Computed values

## rhombohedral AlLaO3, defect pair of H at an interstitial site and La-site Sr
r²SCAN results
metastable (-/2-) double acceptor level above the valence band: 2.62 eV